First-principles data

We ran optB88-vdW//rev-vdW-DF2 on splitting of chemisorbed SiH2Br into adsorbed SiHBr and a hydrogen adatom on Si-terminated NbSi2(10-12) (remark: not checked against measurements) and found that its ΔrE for separately adsorbed species is -0.36 eV. We ran PBE0-D3(BJ)//ωB97X-D3(BJ) on the gas-phase DEA channel GeCl3(O2CH) + e⁻ → GeCl2(O2CH)⁻ (rearranged) + Cl (remark: not checked against measurements) and found that its thermochemical threshold Eth(0 K) is -0.13 eV. We ran r2SCAN on an O atom (bonded to 3 Ga; 3.23 Å from the defect) at an O vacancy (charge 0; the missing O was bonded to 2 Ga and 1 Zn; nearest metals Ga at 1.4 Å, Zn at 1.8 Å, Ga at 2.1 Å, Ga at 3.3 Å and Zn at 3.3 Å) in amorphous gallium-zinc oxide (1:1 Ga:Zn) (remark: such values missed their lab check; a learned potential made the glass) and found that its electric quadrupole coupling constant C_Q of the O-17 nucleus is 5.51 MHz and its EFG asymmetry parameter η is 0.53. When Chevrel phase LiMo6S8 (r²SCAN geometry) is calculated with r2SCAN with spin–orbit coupling, the average carrier speed at the Fermi level is 2.14 ×10⁵ m/s. We ran ωB97M-V//ωB97X-D3(BJ) on the gas-phase dissociation AlBrI⁺ → AlI + Br⁺ (remark: not checked against measurements) and found that its ΔE_diss(0 K) is 6.61 eV. When an O atom (in C2H6GaO3; bonded to O and C) of the adsorbed product of the step O-GaMe2* + O3 → O-GaMe(CH2-OOOH)* (earlier: GaMe3 binds at O-H and loses Me as CH4) on hydroxylated α-cristobalite SiO2(101) (single silanols, 4.9 OH/nm²) (surface concentration Γ = 0.61 nm⁻²) is calculated with PBEsol ΔSCF on r2SCAN+rVV10 geometries (remark: its lab check passed, but had no case like this; the product may have lower forms), the oxygen 1s ionisation energy referred to the adsorbate-free surface's vacuum level after calibration against a single measured line is 539.22 eV and the O 1s relative binding energy (substrate line set to zero) is 1.28 eV. We ran optB88-vdW on rev-vdW-DF2 geometries on an ordered monolayer of the thiol C12H26S (R-SH → RS* + ½ H2, R = dodecyl) on clean Ag(111) (grafting density 3.97 molecules/nm², 2 per simulation cell) (remark: this kind of calculation missed its lab check; without the metal adatoms that real thiolates bind; such changes were mostly too negative; noisy by about 0.05 eV) and found that its Φ_coated − Φ_uncoated is -0.73 eV. When vacant O site near the boundary between non-crystalline HfO2 and non-crystalline InGa3Zn2O8 (0.1 Å into the amorphous HfO2 from interface 2, at a site bonded to 2 Hf + 1 In + 1 Zn, Fermi level at the VBM of amorphous InGa3Zn2O8, against O2 molecules) is calculated with r2SCAN (remark: one site in one model; not checked against measurements), the E_f (q = 0) is 4.16 eV. When an O atom (bonded to H and S) of intact adsorbed MeSO3H on clean Ru(0001) (surface concentration Γ = 0.99 nm⁻²) is calculated with PBEsol ΔSCF on r2SCAN+rVV10 geometries (remark: not checked against measurements; at best metastable, as a reacted form is lower), the core-level O 1s binding-energy shift (relative to O bonded to H and S in gaseous MeSO3H, after adding the adsorbate-free surface's work function) is -1.59 eV. When F on O's site in amorphous InGaZnO4 (cooled at 3 K/ps) (at an O site originally bonded to In at 2.06 Å, In at 2.09 Å, In at 2.10 Å, Fermi level at the conduction band minimum, against ½F2 and ½O2) is calculated with r2SCAN (remark: a learned potential made the glass; not checked against measurements; one site in one model; in a larger cell the conduction band may take its electrons), the E_f (q = -1) is -0.05 eV. When the etch step HBr(g) → Br (on 1 Ga) + H (on 1 As) (HBr splitting its H-Br bond, starting over Ga and As) on unpassivated GaAs(110) surface (cell area 1.35 nm²) is calculated with RPBE//r2SCAN+rVV10 (remark: not checked against measurements), the adsorption energy E_ads before reaction (negative = exothermic) is 0.08 eV, the energy of the product state with respect to the non-interacting reactants is -0.64 eV and the energy of the same dissociation (from the separated reactants to its lowest product found, which may be bonded otherwise than in the equation) is -0.83 eV. When the elementary step CHOH* + * → HCO* + H* on Ir(211) is calculated with harmonic transition-state theory on optB88-vdW//rev-vdW-DF2 (remark: the same calculation in rev-vdW-DF2 missed its lab check on barriers), the lg(k_fwd/s⁻¹) at 200 °C is 7.7, the lg(k_fwd/s⁻¹) at 300 °C is 8.7, the lg(k_fwd/s⁻¹) at 400 °C is 9.4 and the log₁₀(k_−1/s⁻¹), reverse step, per site with θ = 1 for each reacting adsorbate, T = 300 °C is 2.7. When an O atom (neighbours In at 2.09 Å (which has 6 O), In at 2.11 Å (6 O), In at 2.24 Å (6 O), In at 2.25 Å (6 O)) in non-crystalline In–Ga–Zn oxide with [In]:[Ga]:[Zn] = 5:1:3 (pristine structure from quench run 1, 1 eV line broadening, absolute energy scale set by the measured peak of ZnO) is calculated with LAK with a full core hole on r2SCAN geometries (remark: such values missed their lab check; a learned potential made the glass), the onset energy of the oxygen K-edge NEXAFS spectrum at the 0.25 Mb level is 531.59 eV, the intensity-weighted mean energy of the O K-edge absorption (528–548 eV) is 538.60 eV, the photon energy of the 1st of 3 absorption maxima at the oxygen K edge is 533.0 eV, the position of the 2nd of 3 oxygen K-edge absorption peaks is 538.0 eV and the hν at O K-edge XAS peak 3 of 3 is 541.7 eV. We ran transition-state theory on r2SCAN+rVV10 on tricarbonyl(trimethylenemethane)ruthenium adsorbed on TiN(111) + 1 ML O (next-layer N sites) + 1/3 ML H (on O) (0.93 nm² supercell, gas pressure 10 Pa) (remark: not checked against measurements) and found that its log10 of the equilibrium fractional coverage of the molecular (non-dissociated) precursor state at 250 °C, ignoring its reactions is -7.1. We ran HSE06 on wurtzite AlN with 8.33% In on the cation sublattice (unstressed, disorder represented by a single Al44In4N48 quasirandom cell) and found that its vL along c at constant D is 10.29 km/s. When Ta at an interstitial site in diamond cubic Si (space group Fd-3m) (charge +1, spin 1, about C3v symmetry, nucleus: Si with 4 Si at 2.33 to 2.44 Å and 1 Ta at 2.49 Å, 2.49 Å from the atom with the most spin, mean of 3 alike) is calculated with r2SCAN on HSE06 geometries (remark: the ground state is unsure; sensitive to the k-mesh), the atomic spin population (Voronoi partitioning) is 0.046 electrons. When the reaction AlMe3 → AlMe2* + Me* (AlMe3 = trimethylaluminium) on clean W(110) (surface cell area 1.13 nm²) is calculated with optB88-vdW//r2SCAN+rVV10 (remark: not checked against measurements; other bonds change too), the E(adsorbed products) − E(separated reactants), with the surface annealed is -2.52 eV. We ran r2SCAN+rVV10 on one Xe atom in amorphous hydrogenated silicon nitride (SiN:H) with 20 atomic percent hydrogen (simulation cell Si44N62H26) (at the bottleneck found in one amorphous cell, encircled by 8 Si and 8 N atoms, centered 1.27 Å from the closest unperturbed network atom, Xe and H making the closest contact at 2.46 Å) (remark: not checked against measurements; the glass is a bond-switching model) and found that its activation energy for permeation, from the gas phase to the top of the easiest path through the glass is 5.30 eV, its diffusion barrier (highest point on the lowest-barrier path through the glass, relative to the lowest-energy site) is 4.34 eV and its ΔE_ZPE for the barrier to permeation is 0.02 eV. When wurtzite AlN with 25% Sc on the cation sublattice ((0001) film, +2% epitaxial strain, one Al36Sc12N48 SQS supercell) is calculated with r2SCAN+rVV10, the cell volume normalized per cation site is 22.82 Å³, the c/a lattice parameter ratio is 1.487, the mean u parameter is 0.4015 and the half the trace of the in-plane stress tensor (tensile positive) is 6.3 GPa. When adsorbed CH3NCH2 on the Si-terminated (111) surface of C54-phase TiSi2 at a preadsorbed Si coverage of 8.8 atoms nm⁻² (supercell area of 1.36 nm²) is calculated with rev-vdW-DF2, the total net Bader charge summed over the adsorbate atoms is -1.35 e, the adsorption-induced work function shift Δφ is -0.63 eV and the maximum harmonic vibrational wavenumber of the adsorbate is 3031 1/cm. We ran HSE06//r2SCAN+rVV10 on the reaction HF(g) → HF(surface, split or whole) on rearranged F-bearing amorphous HfO2 surface at an adsorbed HF coverage of 1.7 nm⁻² (1.20 nm² supercell) (remark: not checked against measurements; a rebuilt layer, which a real surface needn't reach; one patch of a glass that a learned potential made) and found that its mean reaction energy between zero coverage and this coverage is -1.06 eV and its average ΔE of reaction over the coverage range from 0.8 per nm² to the present coverage is -1.20 eV. We ran r2SCAN on an O atom (bonded to 3 Ga; 3.54 Å from the defect) at interstitial H (charge -1; as a hydroxyl; nearest metals Zn at 2.4 Å, Ga at 2.4 Å, Ga at 2.9 Å, Ga at 3.1 Å and Ga at 3.6 Å) in amorphous gallium-zinc oxide (5:1 Ga:Zn) (remark: not checked against measurements; a learned potential made the glass; metals trap two of the electrons, and in HSE06 such forms are almost never as stable as charge +1; includes a lasting rearrangement of the glass; without the cell's charged background, about 0.2 eV higher per unit of positive charge; with the core hole its sign may differ) and found that its initial-state ΔBE(O 1s) vs. the O mean in the defect-free film is 0.79 eV and its initial-state contribution to the O 1s binding energy shift, referenced to the same atom with no defect present is 0.14 eV. We ran HISS on a substitutional Pt impurity at the Hf site in ordered Hf0.5Zr0.5O2 (space group Pc) (net spin moment: 0 μB for charge -2, 1 μB for charge -3, metastable defect configuration for charge -2) (remark: it has rearranged away from the named sites; one charge is never the lowest (negative U); the host also self-traps holes; such barriers missed their lab check, and real ones can be far lower) and found that its classical barrier for hole capture at charge state -3 (configuration-coordinate diagram) is 2.44 eV and its non-radiative hole-capture barrier by Marcus theory, starting from charge state -3 is 1.12 eV. We ran r2SCAN+rVV10//rev-vdW-DF2 on the reaction Pt(MeCp)* → Pt* + (MeCp)* on Pt(111) (remark: the same calculation in rev-vdW-DF2 missed its lab check) and found that its ETS − EIS, with the adsorbed reactant as initial state is 0.43 eV. When the gas-phase reaction NbH5 + NH3 → NbH4(NH2) + H2 is calculated with ωB97M-V (remark: not checked against measurements; the reactants first form a complex; the barrier from the reactants' complex may be much higher), the ΔH^‡ at 298 K for one step, referenced to isolated reactants is -42.0 kJ/mol, the apparent Gibbs free energy barrier of the single step at 298 K and 1 bar, relative to infinitely separated reactants is 1 kJ/mol, the apparent Gibbs free energy barrier of the single step at 500 K and 1 bar, relative to infinitely separated reactants is 31 kJ/mol, the apparent Gibbs free energy barrier of the single step at 700 K and 1 bar, relative to infinitely separated reactants is 60 kJ/mol and the entropy of the transition state relative to the separated reactants at 298 K and 1 bar, single step is -146 J/(mol K). When InGaZnO4 (R3m) with Ge on 25% of the Ga sites (3.1×10²¹ cm⁻³) (crystal with Ga and Zn in separate layers, periodic array of neutral dopants, at the undoped r2SCAN lattice, no spin-orbit coupling) is calculated with r2SCAN (remark: the same calculation in HSE06 missed its lab check), the theoretical bandgap shift of the undoped host with the same number of added electrons and a uniform compensating background is -0.003 eV, the optical bandgap increase of the undoped host with as many excess electrons in a homogeneous neutralizing background is 1.999 eV, the optical effective mass of the undoped host with the same number of electrons added in a jellium background is 0.656 m_e and the unscreened plasma frequency of the undoped host with the same number of electrons in a jellium background is 2.54 eV. When an isolated neutral C–Bi atom pair (ΔE = E_pair − ΣE_atom, lowest electronic state identified) is calculated with scalar-relativistic Hartree-Fock (remark: not checked against measurements; lacks spin-orbit coupling, which matters here), the pair potential V(r) at r = 1.4 Å is 11.19 eV, the pair potential V(r) at r = 1.5 Å is 6.301 eV, the pair potential V(r) at r = 1.6 Å is 3.154 eV, the pair potential V(r) at r = 1.8 Å is -0.003 eV and the pair potential V(r) at r = 2 Å is -0.971 eV. When tricarbonyl(trimethylenemethane)ruthenium adsorbed on a full inhibitor layer of bis(dimethylamino)dimethylsilane (bound by SiMe2(NMe2)2 + H* → SiC4H12N* + C2H7N; 1.8 per nm²), less one molecule per cell, on amorphous Al2O3 surface with an OH density of 7.2 nm⁻² (surface cell area 1.11 nm²) is calculated with rev-vdW-DF2//r2SCAN+rVV10 (remark: not checked against measurements; one patch of a glass that a learned potential made; the slab has a lower form), the energy of molecular adsorption, with negative values meaning bound is -0.68 eV. We ran LDA on layered hexagonal (held flat) AlN with Ga on 8.33% of the cation sites (stress-free, one quasi-random Al44Ga4N48 cell) and found that its lattice constant a is 3.277 Å and its unit-cell edge c is 4.145 Å. We ran a collision-limit estimate on ωB97M-V//PBE0-D3(BJ) with Lindemann falloff on the gas-phase reaction Zn(N(CH3)2)(C2H5) → Zn(N(CH3)2) + C2H5 (remark: not checked against measurements) and found that its log k upper limit (base 10, k in s⁻¹) at 300 °C and 100 Pa N2 is -7.5. When the gas-phase dissociation ZnEt(SMe)⁺ → Zn(SMe) + C2H5⁺ is calculated with ωB97M-V//ωB97X-D3(BJ) (remark: not checked against measurements), the ΔE_diss(0 K) is 2.37 eV. We ran LDA on polar orthorhombic (Pca21) HfO2 with Al on 6.25% of the cation sites and compensating vacancies on 1.56% of the O sites ((001) film at -2% biaxial strain, one quasi-random Hf30Al2O63 cell, uniform polarization reversal with the polar and spacer layers swapping roles) (remark: not checked against measurements) and found that its ΔE(reversed − initial), same dopant site occupancy is 34.2 meV per formula unit and its half of the polarisation reversal 2P_s along the c-axis is 53.6 μC cm⁻².